crystal & symmetry & system & method & remark & binding energy Eb of the defect pair (negative for attraction) [eV] \\
\hline
Ga6Al3As5TeSb3 & Cm & close pair & r2SCAN & doubtful: the cells may differ in a second way, such as a distortion that only some of them made, so their differences needn't come from the stated change & 0.247 \\
Si27PC4 & P1 & middle pair & GFN1-xTB (tight binding) & doubtful: it includes the strain energy of another functional's geometry & 0.276 \\
magnesium palladium carbide (Mg7PdC4) & Amm2 & intermediate pair configuration & PBEsol+SOC & doubtful: it includes the strain energy of another functional's geometry & -0.646 \\
Ca7Mg2SN5 & P1 & two widely spaced dopants & MACE-MPA-0+D3(BJ) (machine-learned potential) & doubtful: the cells may differ in a second way, such as a distortion that only some of them made, so their differences needn't come from the stated change & 0.417 \\
In3Ga6As8Te & R3m & two widely spaced dopants & BEEF-vdW & doubtful: it includes the strain energy of another functional's geometry & 0.422 \\
Cr16Si2Al9 & Imm2 & intermediate pair configuration & LDA & doubtful: it includes the strain energy of another functional's geometry & -0.170 \\
Fe8NiGa3 intermetallic & P-1 & intermediate pair configuration & optB88-vdW & doubtful: it includes the strain energy of another functional's geometry & 0.052 \\
Ti17Sn & P6/mmm & close pair & HSE06 & doubtful: it includes the strain energy of another functional's geometry & 0.718 \\